At the PBEsol on HSE06 geometries level, Sn on Si's site next to a vacancy of Si in diamond cubic Si [Fd-3m] (charge -1, spin 1/2, about C2h symmetry, nucleus: Si with 3 Si at 2.34 to 2.40 Å and 1 Sn at 2.81 Å, 3.8 Å from the atom with the most spin, mean of 2 alike) (remark: sensitive to the k-mesh; rough, as it's sensitive to the k-mesh; the isotropic part lacks core polarization) shows an A_iso(²⁹Si) of 24.5 MHz and a silicon-29 dipolar hyperfine coupling constant (A∥ − A_iso)/2 of 1.75 MHz.
According to hybrid DFT (HSE06), an O–F defect pair (Oᵢ–Fᵢ) in 4H-silicon carbide (4H polytype, charge 0, spin 1/2, about Cs symmetry, nucleus: Si with 4 C at 1.85 to 1.89 Å, 1.85 Å from the atom with the most spin, mean of 2 alike) (remark: this charge is never the stable one; the isotropic part lacks core polarization) has an A_iso(²⁹Si) of 10.3 MHz and a silicon-29 dipolar hyperfine coupling constant (A∥ − A_iso)/2 of -1.06 MHz.